Computed values

1. SiH4(a) → SiH3(a) + H(a) on the Ru(0001) surface with a preadsorbed fluorine density of 11.8 atoms/nm², 1.02 nm² of surface per periodic cell: rev-vdW-DF2 (remark: this method missed its lab check on clean surfaces' barriers; the barrier may be too high, as the path starts above the reactants' lowest state; the layer rearranges into a higher form than its reference, and a lower one may exist; a lower path, on which other bonds change too, may exist; the barrier may be too low, as DFT didn't follow the whole path) activation barrier from the adsorbed reactant 1.02 eV
2. reaction Rh(MeCp)(chd)* → Rh(chd)* + (MeCp)* on Rh(111) precovered with 7.6 O per nm², 1.57 nm² cell, chd: 1,3-cyclohexadiene: r²SCAN+rVV10//rev-vdW-DF2 (remark: the same calculation in rev-vdW-DF2 missed its lab check on clean surfaces' barriers; includes a transfer of charge that depends on the cell, and is probably overstated; the layer has a lower arrangement that the search missed; the energy of spin polarization is rev-vdW-DF2's; the search may have missed a lower arrangement of the layer; the slab's lower magnetic state isn't used) activation barrier from the adsorbed reactant 1.00 eV